Calculated properties

Compound  Space group  Case  Functional  Remark  Highest zone-center phonon [cm⁻¹]
SnSTe  I2_12_12_1  uniaxial ε_[100] = -3%, ε⊥ = 0  r²SCAN  without LO-TO splitting  327
zinc tin antimonide  I-42d  under uniaxial strain of -3% in the [110] direction  SOGGA  without LO-TO splitting  213
CuGe2Te3  Imm2  -  PBEsol  without LO-TO splitting  146
Cu2Ge  Fm-3m  -  r²SCAN  without LO-TO splitting  226